Calculated properties

## Sn4CuAu3 (P2/m, #10)
r2SCAN results
density of states within about 0.2 eV of the Fermi level: 0.318 states/eV per atom